Simulation summary

Q: What does CCSD(T)//ωB97X-D3(BJ) give for gas-phase negative ion formation via e⁻ + SF$_{3}$Br → SF$_{2}$Br + F⁻ (remark: not checked against measurements)?
A: The thermodynamic energy threshold E$_{thr}$ at 0 K is 0.38 eV.

Q: What does CCSD(T)//ωB97X-D3(BJ) give for electron-impact cracking of PCl$_{5}$ gas to PCl$_{4}$⁺ + Cl + 2e⁻ (remark: not checked against measurements)?
A: The thermodynamic energy threshold E$_{thr}$ at 0 K is 9.20 eV.

Task: estimate the r2SCAN-D4//ωB97X-D3(BJ) result for the gas-phase ion-pair formation e⁻ + InH2Cl → InHCl⁺ + H⁻ + e⁻ (remark: not checked against measurements).
Answer: thermodynamic energy threshold E$_{thr}$ at 0 K 9.62 eV

Task: estimate the CCSD(T)//ωB97X-D3(BJ) result for the gas-phase dissociative ionization e⁻ + PMe2(NHMe) → PMe(NHMe) + CH3⁺ + 2 e⁻ (remark: not checked against measurements).
Answer: thermodynamic energy threshold E$_{thr}$ at 0 K 12.74 eV

Q: What does B2GP-PLYP-D3(BJ)//ωB97X-D3(BJ) give for the gas-phase dissociative ionization e⁻ + IrCl2Br → IrCl2 + Br⁺ + 2 e⁻ (remark: not checked against measurements)?
A: The thermodynamic energy threshold E$_{thr}$ at 0 K is 13.78 eV.

Task: estimate the PBE0-D3(BJ)//ωB97X-D3(BJ) result for the formation of the loosely bound complex CHF$_{2}$CHF⁻ and a free F atom by DEA to CHF$_{2}$CHF$_{2}$ in the gas phase (parent molecule: 1,1,2,2-tetrafluoroethane) (remark: not checked against measurements).
Answer: thermodynamic energy threshold E$_{thr}$ at 0 K 3.24 eV

Q: What does CCSD(T)//ωB97X-D3(BJ) give for the gas-phase dissociative electron attachment e⁻ + SiCl2(NCO) → SiCl(NCO) + Cl⁻ (remark: not checked against measurements)?
A: The thermodynamic energy threshold E$_{thr}$ at 0 K is -0.70 eV.

Task: estimate the CCSD(T)//ωB97X-D3(BJ) result for the gas-phase dissociative electron attachment e⁻ + HfOBr → HfO⁻ + Br (remark: not checked against measurements; includes a large, rough spin-orbit shift).
Answer: thermodynamic energy threshold E$_{thr}$ at 0 K 2.86 eV